Crystal; Space group; System; lab value; Theory; Remark; Result
Li2FeCoO4; C2/m, no. 12; (0 1 0) surface plane, 5.6 Å thick layer; -; PBE+U; doubtful; valence band maximum below the vacuum level 4.51 eV
cobalt metal (Co); Fd-3m, no. 227; point defect Ag_Co (16-fold site), 1 out of 24; -; DFT (PBEsol); -; "density of electronic states g(E) within roughly 0.4 eV on either side of the Fermi level 1.229 states/eV per atom; spin polarisation of the electronic states near the Fermi level -66.13 %; M_tot per cell 39.01 μ_B; maximum site-projected spin moment 1.774 μ_B"
fluorite-type LaH2; Fm-3m; (110) surface, 7.9 Å film; -; DFT (PBEsol); -; "vertical distance between the film's topmost and bottommost nuclei 5.852 Å; shortest nearest-neighbor distance 2.273 Å"
GaBNSb; R3m, no. 160; (11-20) surface plane, 3.5 Å thick layer; -; DFT (LDA); doubtful: it includes the strain energy of another functional's geometry; γ_surf 0.43 J m⁻²
TiCrC2; R-3m, no. 166; (10-10) surface plane, 4.3 Å thick layer; -; DFT (PBE); doubtful; vacuum work function 4.23 eV
Sb2SSeI2; Pmc2_1, no. 26; nanosheet, thickness of 2 layers; -; HSE06@PBE; -; computed min. direct gap 2.155 eV
Td-tungsten(IV) selenide; Pmn2_1, no. 31; nanosheet, thickness of 2 layers; -; PBE+D3(BJ); -; cleavage energy 0.56 J m⁻²
InAlSe3; R32, no. 155; -; -; MACE-MPA-0 (machine-learned potential); -; bulk modulus B 61 GPa
wurtzite zinc telluride; -; (10-10) surface plane, 7.4 Å thick layer; ZnTe (F-43m): surface energy = 0.56 J/m² ((110) face, fracture energy, fracture experiments); PET-OMat-S (machine-learned potential); -; γ_surf 0.21 J m⁻²
P-copper tungsten sulfide; -; nanosheet, thickness 1 layer; -; PBE+D3(BJ); -; formation enthalpy -0.36 eV per atom
Mg2Pt3O8; R-3m, no. 166; (0001) surface plane, 14.5 Å thick layer; -; DFT (PBE); -; computed band-gap energy 1.35 eV
Tl2BiSbSe4; C2/m, no. 12; -; -; hybrid DFT (HSE06); doubtful: the step to a band edge, which was taken from another method's bands, may not hold here; computed band-gap energy 0.00 eV
Cd3MgZn2O6; P31m, no. 157; (10-10) surface plane, 15.2 Å thick layer; -; DFT (r2SCAN); -; "average nearest-neighbour interatomic distance 1.996 Å; vertical distance between the film's topmost and bottommost nuclei 13.99 Å; shortest nearest-neighbor distance 1.864 Å"
zinc monoxide (ZnO); -; (10-10) surface plane, 11.4 Å thick layer; -; DFT (PBE); -; γ_surf 0.84 J m⁻²
Mg4H2O5; P-3m1, no. 164; nanosheet, thickness 1 layer; -; DFT (LDA); -; hole effective mass (harmonic mean over directions) 0.747 m_e
tetragonal tungsten silicide; I4/mmm, no. 139; (1 1 0) surface plane, 9.1 Å thick layer; -; DFT (PBEsol); -; γ_surf 2.53 J m⁻²
HfTiNbN3; Imm2, no. 44; (0 1 0) surface plane, 8.7 Å thick layer; -; vdW-DF; -; density of electronic states g(E) within roughly 0.2 eV on either side of the Fermi level 0.431 states/eV per atom
L10 NiCu; P4/mmm; (110) surface, 14.0 Å film; -; DFT (PBEsol); -; "average nearest-neighbour interatomic distance 2.447 Å; vertical distance between the film's topmost and bottommost nuclei 12.22 Å; shortest nearest-neighbor distance 2.406 Å"
ZrTaTe4; P-3m1; -; -; rev-vdW-DF2; -; "cell parameter a 3.791 Å; c lattice constant 13.51 Å"
Hf6CN5; C2/m, no. 12; -; -; DFT (PBEsol); -; formation enthalpy -1.85 eV per atom
Cs2HfS3; P2_1/m, no. 11; (0 1 0) surface plane, 3.9 Å thick layer; -; DFT (PBEsol); -; conduction band minimum below the vacuum level 2.18 eV
α-cristobalite silicon(IV) oxide; P4_12_12, no. 92; (0 0 1) surface plane, 10.6 Å thick layer; SiO2 (amorphous): mean surface energy = 0.27 J/m² (surface enthalpy); MACE-MPA-0 (machine-learned potential); -; γ_surf 1.89 J m⁻²
TiNbN2; I41/amd; (001) surface, 8.6 Å film; -; DFT (r2SCAN); -; vacuum work function 2.79 eV
Ge3C5; P-43m; -; -; rSCAN; -; volume 10.2 Å3/atom